Computed values

compound & space group & case & theory & remark & result \\
\hline
CaZrIr2Al intermetallic & I-4m2, #119 & (100) surface plane, 4.2 Å film & r2SCAN+SOC & doubtful & density of states within about 0.2 eV of the Fermi energy 0.658 states/eV per atom \\
RhPt intermetallic & - & film, in (10-11) orientation,, about 9 Å thick ({533} on the underlying cubic axes), with Ni for the outermost Pt & DFT-r2SCAN & - & density of states within about 0.2 eV of the Fermi energy 1.313 states/eV per atom; spin polarisation near the Fermi level -1.25 %; highest spin magnetic moment among all atomic sites 1.100 μ_B \\
V3Ir intermetallic & Fm-3m, #225 & (110) surface plane, 6.3 Å film & optB88-vdW & - & density of states within about 0.2 eV of the Fermi energy 1.238 states/eV per atom \\
ZrPd2Zn2 intermetallic & - & film, in (100) orientation,, about 11 Å thick (on the ordered crystal's own axes), with Au for the outermost Pd & DFT-r2SCAN & - & density of states within about 0.2 eV of the Fermi energy 0.649 states/eV per atom \\
Hf2Ga2Al intermetallic & Fdd2, #43 & (100) surface plane, 11.6 Å film & DFT-HSE06 & - & density of states within about 0.2 eV of the Fermi energy 0.404 states/eV per atom \\
Hf3Zn2In intermetallic & - & film, in (101) orientation,, about 12 Å thick ({301} on the underlying tetragonal axes), with Al for the outermost Zn & DFT-r2SCAN & - & density of states within about 0.2 eV of the Fermi energy 0.876 states/eV per atom \\
GaAl2C (gallium aluminum carbide) & P6_3/mmc, #194 & (10-10) surface plane, 5.3 Å film & GAM & - & density of states within about 0.2 eV of the Fermi energy 0.390 states/eV per atom \\
Ru2NiCuAl4 intermetallic & I4mm, #107 & (100) surface plane, 8.0 Å film & DFT-r2SCAN & - & density of states within about 0.2 eV of the Fermi energy 0.505 states/eV per atom \\
Ti2AlN MAX phase(10-10) surface & - & 10.3 Å film & DFT-PBEsol & - & density of states within about 0.2 eV of the Fermi energy 0.746 states/eV per atom \\
NbWMo4 intermetallic & Cmm2, #35 & (100) surface plane, 6.3 Å film & mBEEF & - & density of states within about 0.2 eV of the Fermi energy 0.946 states/eV per atom \\
MgLa2Ga2 & - & (100) film, about 8 Å thick (on the ordered crystal's own axes), with Sn for the outermost Ga & DFT-r2SCAN & - & density of states within about 0.2 eV of the Fermi energy 0.696 states/eV per atom \\
NbW4 intermetallic & C2/m, #12 & (100) surface plane, 13.0 Å film & HSE03 & - & density of states within about 0.2 eV of the Fermi energy 0.487 states/eV per atom \\